Computed values

DFT-r2SCAN gives EuCuTeF(100) surface in P4/nmm (outermost layer EuCuTeF, subsurface EuCuTeF) a perpendicular relaxation of the outermost europium atoms away from the slab's central plane of -0.23 Å, a perpendicular relaxation of the outermost copper atoms away from the slab's central plane of -0.54 Å, a perpendicular relaxation of the outermost tellurium atoms away from the slab's central plane of 0.27 Å and a perpendicular relaxation of the outermost fluorine atoms away from the slab's central plane of -0.06 Å. DFT-r2SCAN gives ordered Ga0.75Al0.25(010) surface in Cmmm (outermost layer a half-occupied layer of GaAl, subsurface 2 Ga) a perpendicular relaxation of the outermost gallium atoms away from the slab's central plane of -0.03 Å and a perpendicular relaxation of the outermost aluminum atoms away from the slab's central plane of -0.51 Å. DFT-r2SCAN gives BaMg2(BO3)2(010) surface in P-1 (outermost layer O, subsurface O and MgB) a perpendicular relaxation of the outermost oxygen atoms away from the slab's central plane of -0.56 Å. DFT-r2SCAN gives the (100) surface of EuPd2Sb2 in P4/nmm (ending in EuPd2Sb2 over EuPd2Sb2) a perpendicular relaxation of the outermost europium atoms away from the slab's central plane of -0.26 Å.